{"formula": "Ga3AlAs3Sb", "sg": "R3m", "xc": "HSE06 hybrid DFT", "volume [Å³ per atom]": 24.4}
{"formula": "InGa4P2As3", "sg": "I-4m2", "xc": "DFT (PBEsol)", "volume [Å³ per atom]": 22.7}
{"formula": "Sr2AuSb", "sg": "Fm-3m", "xc": "PET-OMat-S (machine-learned potential)", "volume [Å³ per atom]": 31.1}
{"formula": "LaAuZn₂In intermetallic", "sg": "No. 22", "xc": "SG4", "volume [Å³ per atom]": 20.8}